Simulation summary

Ba₂UZnO₆ (Fm3̄m, no. 225) by HSE06 hybrid DFT -> computed minimum vertical band gap 3.632 eV